PBEsol (on a learned potential's structures, which DFT didn't relax again where its forces were small, with any size correction from that potential's own relaxations) predicts that Ag₃ICl₂ in Cmcm (ion: Ag, by: vacancy, directions: 1) has an Ag vacancy migration barrier of 0.06 eV.